CaAg2GeSe4 (I222), electrons
functional: HSE06+SOC
Seebeck coefficient S at T = 900 K and doping concentration 1e+18 cm⁻³: -341 uV/K
Seebeck coefficient S at T = 900 K and doping concentration 1e+19 cm⁻³: -338 uV/K
Seebeck coefficient S at T = 900 K and doping concentration 1e+20 cm⁻³: -176 uV/K
Seebeck coefficient S at T = 900 K and doping concentration 1e+21 cm⁻³: -89 uV/K

BaCu₃O₄ (Cmmm)
functional: r²SCAN
thermal expansion coefficient along the a axis at room temperature: 2.4 ppm/K
thermal expansion coefficient along the b axis at room temperature: 2.4 ppm/K
axial thermal expansivity αc at room temperature: 31.0 ppm/K

AgMgP₂O₇ (C2)
functional: r2SCAN and HSE06
max. longitudinal piezo coefficient e: 0.54 C/m²
maximum longitudinal piezoelectric strain coefficient: 3.8 pC/N
largest shear component of the piezoelectric strain tensor: 9.9 pC/N
absolute value of the hydrostatic piezoelectric charge coefficient: 0.4 pC/N
maximum longitudinal piezoelectric voltage coefficient g33*: 40.2 mV m/N
largest electromechanical coupling k_t²: 2.1 %

CsNbN₂ (Fd3̄m)
functional: r²SCAN
remark: has imaginary modes
most negative vibrational frequency of the lattice: -103 1/cm
maximum phonon frequency: 1078 1/cm